Computed values

| crystal | space group | case | functional | remark | result |
|---|---|---|---|---|---|
| CsCdCl2Br | P4/mmm, no. 123 | neutral Cs monovacancy (V_Cs), 40 atoms per supercell | DD-RSH-CAM | doubtful: the k-mesh, or the interpolation on it, may be too coarse | computed maximum bandgap in the neighbourhood of the Fermi energy 3.098 eV |
| Sb2Se2Te | R3m, no. 160 | - | PBEsol+D3 | doubtful: the k-points may have missed a band edge, or a crossing of bands | computed maximum bandgap in the neighbourhood of the Fermi energy 0.502 eV; computed HOMO-LUMO gap 0.502 eV |